DFT results

formula	case	theory	remark	result
bare, distorted (100) surface of cubic TaN	surface Ta atom (bonded to 5 N, and to C of the adsorbate; 0.7 Å below the adsorbate-free surface's top heavy atom) beside reacted hexafluorobutadiene (split into C4F2 (on N and Ta) and 4 × F (on Ta)), coverage 0.65 per nm²	r2SCAN on r2SCAN+rVV10 geometries	the thin slab distorts; the surface is metastable, as it has a lower form; other products may be lower	initial-state Bader charge of Ta (no core hole) 1.72 e; Ta Bader charge (core-hole state, incl. hole charge) 1.21 e
clean Ta(110)	surface Ta atom (bonded to 10 Ta, and to 2 C and Ru of the adsorbate; 0.1 Å above the adsorbate-free surface's top heavy atom) beside the adsorbed product of the step Ru(dmbd)(CO)3 → Ru(dmbd)(CO)2* + CO* (dmbd = 2,3-dimethylbutadiene), coverage 0.81 per nm²	r2SCAN on r2SCAN+rVV10 geometries	the product may have lower forms	initial-state Bader charge of Ta (no core hole) 0.83 e; Ta Bader charge (core-hole state, incl. hole charge) 0.09 e
amorphous Al2O3 layer between (001)-oriented TaN electrodes with an additional 4.8 oxygen atoms per square nanometre	Ta atom (bonded to 6 N at 2.17 to 2.27 Å and 1 Ta at 2.71 Å; 2.3 Å into the electrode from the electrode's outer plane) in a stack	r²SCAN	one small model of the interface; the stack has a lower, rebuilt form	ground-state atoms-in-molecules (AIM) charge on Ta 1.76 e
OH-terminated α-quartz SiO2(0001) with 9.7 OH nm⁻² as geminal silanols	Ta atom (bonded to 5 Cl, and to O of the surface) of intact adsorbed TaCl5, coverage 0.70 per nm²	r2SCAN on r2SCAN+rVV10 geometries	-	initial-state Bader charge of Ta (no core hole) 2.57 e; Ta Bader charge (core-hole state, incl. hole charge) 2.28 e; increase in the adsorbate's Bader electron population with the core hole (an overestimate of the charge transfer) 0.15
single Ta atom on freestanding 1T-TiS2 monolayer with two S vacancies at nearest sites on opposite faces	where it lands	r2SCAN+rVV10	-	Ta Bader charge 1.09 e; shortest Ta-S distance 2.32 Å; shortest Ta-Ti distance 2.60 Å